Simulation summary

At the PBE level, ordered Zr0.5Ti0.5O2 (C2/m, #12) shows a conduction-band effective mass of 1.83 m₀.